Simulation summary

## [Zn(H2O)6]²⁺ + HPO4²⁻ = [Zn(HPO4)(H2O)5] + H2O (aqueous), ligand, in any protonation state: phosphate
LC-ωPBE-D3(BJ)/SMD//B3LYP-D4 with no outer waters results
remark: the same calculation in ωB97M-V/SMD missed its lab check; the method's mean absolute error on like measurements is 8.8 log units
log10 of the binding constant at 25 °C: 13.0

## aqueous equilibrium [Hf(H2O)8]⁴⁺ + F⁻ ⇌ [HfF(H2O)7]³⁺ + H2O
ωB97M-V/SMD//B3LYP-D4 with 12 explicit outer waters results
remark: this method missed its lab check; the method's mean absolute error on like measurements is 1.8 log units
log10 of the binding constant at 25 °C: 9.1
standard Gibbs energy of reaction at 25 °C: -51.8 kJ/mol

## the aqueous equilibrium [Pt(H2O)4]²⁺ + C5H7O2⁻ ⇌ [Pt(C5H7O2)(H2O)2]⁺ + 2 H2O, ligand, in any protonation state: acetylacetonate
PBE0-D3(BJ)/SMD//B3LYP-D4 with no outer waters results
remark: the same calculation in ωB97M-V/SMD missed its lab check; the method's mean absolute error on like measurements is 8.8 log units
log10 of the binding constant at 25 °C: 29.9

## displacement of 2 H2O from aqueous [Co(H2O)6]³⁺ by one C2H6O7P2²⁻ ion to form [Co(C2H6O7P2)(H2O)4]⁺, ligand, in any protonation state: 1-hydroxyethane-1,1-diphosphonate
ωB97M-V/C-PCM//B3LYP-D4 with no outer waters results
remark: the same calculation in ωB97M-V/SMD missed its lab check
log10 of the binding constant at 25 °C: 45.5

## displacement of 2 H2O from aqueous [Cu(C3H2O4)(H2O)3] by C3H2O4²⁻ to form [Cu(C3H2O4)2(H2O)]²⁻, ligand, in any protonation state: malonate
r2SCAN-D4/SMD//B3LYP-D4 with no outer waters results
remark: the same calculation in ωB97M-V/SMD missed its lab check; the method's mean absolute error on like measurements is 8.8 log units
log10 of the binding constant at 25 °C: 13.4

## solution-phase equilibrium C4H13N3 + [Cu(H2O)6]²⁺ ⇌ [Cu(C4H13N3)(H2O)2]²⁺ + 4 H2O (solvent: water), ligand, in any protonation state: diethylenetriamine
ωB97M-V/SMD//B3LYP-D4 with 12 explicit outer waters results
remark: this method missed its lab check; the method's mean absolute error on like measurements is 1.8 log units
log10 of the binding constant at 25 °C: 20.4
standard Gibbs energy of reaction at 25 °C: -116.3 kJ/mol

## aqueous complex formation ([Ga(CH3N5)(OH)(H2O)4]^2+ + CH2N5^- = [Ga(CH3N5)2(OH)2(H2O)2]^+ + H2O), ligand, in any protonation state: 5-aminotetrazolate
ωB97M-V/C-PCM//B3LYP-D4 with no outer waters results
remark: the same calculation in ωB97M-V/SMD missed its lab check
log10 of the binding constant at 25 °C: 14.2

## complexation reaction [BF3(H2O)] + F⁻ ⇌ [BF4]⁻ + H2O in aqueous solution
DLPNO-CCSD(T)/CBS//B3LYP-D4 plus ωB97M-V/SMD solvation with no outer waters results
remark: the same calculation in ωB97M-V/SMD missed its lab check; the method's mean absolute error on like measurements is 9.5 log units
log10 of the binding constant at 25 °C: 26.0

## aqueous complex formation ([Ni(H2O)6]^2+ + CH3O3S^- = [Ni(CH3O3S)(H2O)5]^+ + H2O), ligand, in any protonation state: methanesulfonate
ωB97M-V/C-PCM//B3LYP-D4 with no outer waters results
remark: the same calculation in ωB97M-V/SMD missed its lab check
log10 of the binding constant at 25 °C: 7.4

## reaction [Pd(H2O)4]²⁺ + NH2OH ⇌ [Pd(NH2OH)(H2O)3]²⁺ + H2O in aqueous solution, ligand, in any protonation state: hydroxylamine
PBE0-D3(BJ)/SMD//B3LYP-D4 with 12 explicit outer waters results
remark: the same calculation in ωB97M-V/SMD missed its lab check; the method's mean absolute error on like measurements is 2.2 log units; a structure keeps a stray imaginary mode
log10 of the binding constant at 25 °C: 11.3

## reaction [Ni(H2O)6]²⁺ + CH5N ⇌ [Ni(CH5N)(H2O)5]²⁺ + H2O in aqueous solution, ligand, in any protonation state: methylamine
ωB97M-V/SMD//B3LYP-D4 with no outer waters results
remark: this method missed its lab check; the method's mean absolute error on like measurements is 8.1 log units
log10 of the binding constant at 25 °C: 4.9
standard Gibbs energy of reaction at 25 °C: -28.2 kJ/mol

## addition of NH3 to [Cu(NH3)3(H2O)2]²⁺ to form [Cu(NH3)4(H2O)2]²⁺ in aqueous solution
PBE0-D3(BJ)/SMD//B3LYP-D4 with no outer waters results
remark: the same calculation in ωB97M-V/SMD missed its lab check; the method's mean absolute error on like measurements is 8.8 log units
log10 of the binding constant at 25 °C: 5.0